DFT results

We ran mBJ on Al3InN4 (Cm, no. 8) ([010] axis strained by +1.5%, remaining dimensions unchanged) and found that its electron band mass is 0.29 m_e. We ran GFN1-xTB (tight binding) on GeSi6C7 (R3m, no. 160) ([11-20] axis strained by +1%, remaining dimensions unchanged) (remark: doubtful) and found that its electron band mass is 0.52 m_e. When Pb2SnS4 (Ama2, no. 40) is calculated with GLLB-SC (remark: doubtful), the electron band mass is 0.53 m_e. We ran mBJ on WMoSTe3 (P3m1) (-2% uniaxial strain along [11-20]) (remark: doubtful) and found that its electron band mass is 0.56 m_e. When Cs2Tl2I3Cl3 (R3m, no. 160) ((0001) in-plane biaxial strain of +0.5%) is calculated with DFT (LDA) (remark: doubtful), the electron band mass is 0.24 m_e. When unstrained SiC (phase not stated) is measured, the electron mass is 0.6 m_e (mean value). When SiC (P6_3mc, no. 186) ((0001) plane strained biaxially by +1.6%, remaining dimensions unchanged) is calculated with DFT-PBE, the electron band mass is 0.41 m_e. When K2SeO (P63mc) is calculated with TPSS, the electron band mass is 0.73 m_e. When Zn3SSeTe (P3m1, no. 156) ((0001) plane strained biaxially by +1.5%, remaining dimensions unchanged) is calculated with GLLB-SC, the electron band mass is 0.12 m_e.